DFT results

| crystal | case | method | remark | result |
|---|---|---|---|---|
| SiOCH, modeled as methylated amorphous SiO₂ with 2.8 Si-CH₃ and 1.4 OH per nm² | reaction O-H* + Ru(acac)3 → O-Ru(acac)2* + Hacac (Ru(acac)3 = tris(acetylacetonato)ruthenium) at a full inhibitor layer of (dimethylamino)trimethylsilane (bound by SiMe3(NMe2) + H* → SiC3H9* + C2H7N; 0.7 per nm²), surface cell area 1.45 nm² | rev-vdW-DF2//r²SCAN+rVV10 | not checked against measurements; an unconfirmed saddle; crowded by its periodic images; one patch of a glass that a learned potential made; the slab may have a lower form | activation barrier (from the adsorbed state) 1.87 eV |
| otherwise clean, 2×1-reconstructed (001) face of silicon with rebonded steps of type SB | reaction H* + H* → H2(g) (recombinative desorption) at two neighbouring rebonded atoms at a step's foot (Si-H and Si-H), 4.73 nm² supercell | rev-vdW-DF2//r²SCAN+rVV10 | r2SCAN+rVV10 missed its lab check on barriers; a structure isn't fully relaxed; its electronic state is in doubt; no saddle was found; other bonds change too; the steps were kept buckled, though a level form with spins is lower in some methods | activation barrier 1.99 eV |
| otherwise uncovered silicon (001) surface with 2×1 periodicity | reaction SiH2* → SiH* + H* (decomposition of an adsorbed fragment; the group's H moves to a surface Si atom that is bonded to its site) bridging neighbouring atoms of two dimers in one row (Ge and Ge), 2.36 nm² supercell | rev-vdW-DF2//r²SCAN+rVV10 | r2SCAN+rVV10 missed its lab check on barriers; a state with two lone dangling bonds may have a lower, spin-polarized form | activation barrier 0.73 eV; reverse barrier 0.78 eV |
| amorphous Al2O3 with 7.2 OH per nm² | reaction O-H* + HfCl4 → O-HfCl3* + HCl (first ligand exchange), 1.11 nm² cell | RPBE//r²SCAN+rVV10 | r2SCAN+rVV10 missed its lab check on barriers; one patch of a glass that a learned potential made; other bonds change too; the saddle may be that of another motion | activation barrier (from the adsorbed state) 0.63 eV; transition-state energy (relative to the separated reactants) 0.20 eV; reverse barrier (from an intermediate) 0.09 eV; overall barrier (largest rise from any state to a later one, desorption included) 0.63 eV |